{"compound": "Ca5Ga2As6", "space_group": "Pbam", "system": "As vacancy, site 4h at 0.02 0.41 0.5", "method": "r2SCAN with HSE06 band edges", "(0/+) CTL above the VBM [eV]": 0.34, "(0/+) CTL below the CBM [eV]": 0.36, "(−/0) CTL above the VBM [eV]": 0.40, "(−/0) CTL below the CBM [eV]": 0.31}